formula & space group & case & functional & result & experiment \\
\hline
tetragonal Sc5RhPd4 & P4/mmm & (100) biaxial strain, ε = -2% & DFT (r2SCAN) & D(E) averaged from about 0.2 eV below to about 0.2 eV above EF 0.567 states/eV per atom; avg. in-plane stress (+ = tension) -3.297 GPa & - \\
tetragonal LiCd2AlSe4 & I-4 & - & DFT (r2SCAN) & enthalpy of formation -1.01 eV per atom & - \\
rhombohedral Au3VSSe3 & R3m & - & DFT (r2SCAN) & C13 26.96 GPa; C33 54.52 GPa; C44 17.55 GPa; polycrystalline Poisson's ratio ν (Hill average) 0.311; longitudinal wave speed cL in a polycrystal 2.790 km s⁻¹; isotropic aggregate VS 1.462 km s⁻¹ & - \\
ScRe5 & C2/m & - & DFT (r2SCAN) & average Re-site bond length (first coordination sphere) 2.866 Å & - \\
tetragonal AsTaO4 & P-4m2 & - & DFT-PBEsol & enthalpy of formation -1.95 eV per atom & - \\
rhombohedral KInC2O6 & R-3 & - & HSE06+BSE & ground-state direct-exciton binding energy 2.264 eV; lowest dipole-allowed exciton energy 4.927 eV; onset of the high-absorption region (α ≥ 10/μm) 4.782 eV; reflectance at 589 nm 7.089 %; real refractive index (589 nm) 1.726 & - \\
tetragonal MoNi4Cu & I422 & - & hybrid DFT (HSE06) & calculated bandgap 0.00 eV & - \\
Pd2In3Bi & Fmm2 & - & hybrid DFT (HSE06) & D(E) averaged from about 0.2 eV below to about 0.2 eV above EF 0.308 states/eV per atom; shear modulus (VRH average) 27.54 GPa; VRH-averaged elastic modulus E 74.45 GPa; polycrystalline Poisson's ratio ν (Hill average) 0.352; longitudinal wave speed cL in a polycrystal 3.475 km s⁻¹; isotropic aggregate VS 1.662 km s⁻¹ & - \\
orthorhombic MnB4 & Pnnm & +0.75% strain applied along the [001] axis & DFT-PBEsol & unit cell dimension a 4.559 Å; cell parameter along the b axis 5.331 Å; c 2.941 Å; crystal density 4.562 g cm⁻³; average nearest-neighbour interatomic distance 1.769 Å; minimum first-shell distance around Mn 2.002 Å & unstrained MnB4 (monoclinic): density 4.45 g/cm³ (theoretical density from lattice) \\
tetragonal Hf2Ti2MoIr3 & I-4m2 & (001) biaxial strain, ε = +1% & DFT-PBEsol & strain energy per atom 3.625 meV/atom; avg. in-plane stress (+ = tension) 3.831 GPa & - \\
monoclinic SnSi4O9 & C2 & under 3 GPa & r²SCAN+rVV10 & volume 10.8 Å³/atom & - \\
trigonal CaPbSeO6 & P312 & - & SevenNet-l3i5 (machine-learned potential) & enthalpy of formation -1.25 eV per atom & - \\